Calculated properties

1. orthorhombic ReMoW<sub>2</sub>S<sub>8</sub> in Imm2, neutral rhenium-on-tungsten antisite, simulation box of 24 atoms: r²SCAN+rVV10 average outward displacement of the defect's nearest neighbors -0.013 Å
2. FeCoNiB3 in Pm, neutral Co vacancy (site 1 of 2), 48-atom cell: DFT-PBEsol (remark: doubtful) average outward displacement of the defect's nearest neighbors -0.029 Å, maximum host-atom displacement 0.089 Å
3. rhombohedral Mn<sub>3</sub>Nb<sub>2</sub>Ge in R-3m, neutral vacant manganese site, simulation box of 24 atoms: DFT-r2SCAN average outward displacement of the defect's nearest neighbors -0.079 Å, maximum host-atom displacement 0.115 Å
4. orthorhombic In<sub>2</sub>PAs in Pmm2, neutral vacant indium site (site 3 of 5), simulation box of 32 atoms: DFT-r2SCAN average outward displacement of the defect's nearest neighbors -0.222 Å, maximum host-atom displacement 0.429 Å
5. orthorhombic Zr<sub>5</sub>CN<sub>4</sub> in Immm, neutral vacant zirconium site (site 1 of 3), simulation box of 30 atoms: DFT-r2SCAN average outward displacement of the defect's nearest neighbors 0.118 Å, maximum host-atom displacement 0.138 Å
6. hexagonal Pd<sub>2</sub>YSi in P6<sub>3</sub>/mmc, neutral vacant silicon site, simulation box of 32 atoms: DFT-r2SCAN average outward displacement of the defect's nearest neighbors 0.053 Å, maximum host-atom displacement 0.103 Å
7. Ta4AlSi in P4/mcc, neutral Si vacancy, 24-atom cell: DFT-r2SCAN average outward displacement of the defect's nearest neighbors -0.073 Å, maximum host-atom displacement 0.095 Å
8. monoclinic Al<sub>4</sub>GaIn<sub>2</sub>P<sub>7</sub> in Cm, neutral vacant aluminum site (site 4 of 4), simulation box of 28 atoms: DFT-PBEsol average outward displacement of the defect's nearest neighbors -0.166 Å, maximum host-atom displacement 0.319 Å